compound & space group & system & functional & remark & result \\
\hline
monoclinic NbPt2S4Se2 & #12 & under an applied pressure of 4.5 GPa & rev-vdW-DF2 & - & volume per atom 18.6 Å3/atom \\
monoclinic Y3GaSe2 & #15 & - & PET-OMat-S (machine-learned potential) & - & heat of formation -1.44 eV/atom \\
orthorhombic Mn4PdFe & #38 & - & BLYP & doubtful & net magnetic moment μ 0.24 μB/atom \\
monoclinic FeCo3Si2 & #12 & under an applied pressure of 10 GPa & GGA-PBEsol & - & volume per atom 10.1 Å3/atom \\